Simulation summary

1. Bi2O6Sr (space group P-31m): HLE16 calculated max. energy gap near EF 1.598 eV, calculated HOMO-LUMO energy gap ΔEHL 1.598 eV; vs experiment: optical gap = 2.0 eV (diffuse reflectance)
2. gamma-CK2O3: HSE06 hybrid DFT calculated max. energy gap near EF 5.779 eV, calculated HOMO-LUMO energy gap ΔEHL 5.779 eV
3. CCaCsFO3 (space group P-62m), boron-on-carbon substitution (site 2 of 2), site fraction 1/6: r2SCANh calculated max. energy gap near EF 5.403 eV, calculated HOMO-LUMO energy gap ΔEHL 0.466 eV, total magnetization of the cell 1 μB, maximum site-projected spin moment 0.258 μB
4. Lu2MnSe4 spinel, sulfur-on-selenium substitution, S doping level: 12.5%: r2SCAN meta-GGA calculated max. energy gap near EF 1.170 eV, calculated HOMO-LUMO energy gap ΔEHL 1.170 eV
5. F4SrZn (space group C2/c): RS-DDH calculated max. energy gap near EF 10.07 eV, calculated HOMO-LUMO energy gap ΔEHL 10.07 eV
6. hexagonal HgO, tellurium-on-oxygen substitution, site fraction 1/12: DD-RSH-CAM calculated max. energy gap near EF 2.390 eV, calculated HOMO-LUMO energy gap ΔEHL 2.390 eV; vs experiment: undoped HgO (montroydite, Pnma): band gap = 1.9 eV
7. CdZn4O5 (space group I-4m2), Hg substituting for Zn (site 1 of 2), 1 in 20: DD-r2SCANH calculated max. energy gap near EF 2.182 eV, calculated HOMO-LUMO energy gap ΔEHL 2.182 eV
8. AlIn2P3 (space group C222), neutral aluminum-on-indium antisite (site 2 of 3), supercell size: 48 atoms: MS1 calculated max. energy gap near EF 2.006 eV, calculated HOMO-LUMO energy gap ΔEHL 2.006 eV